Calculated properties

In3GaN4 (space group P-43m, No. 215) | PBEsol (remark: doubtful: it includes the strain energy of another functional's geometry) | mixing energy relative to InN and GaN in the F-43m structure: 29.78 meV atom⁻¹